HfCoSi (Pnma) (-2.4% biaxial strain in the (001) plane) was studied in PET-OMat-S (machine-learned potential), where its average volume per atom equals 14.1 A^3/atom.
TlYbF3 (Pm-3m) was studied in SevenNet-l3i5 (machine-learned potential), where its average volume per atom equals 17.7 A^3/atom.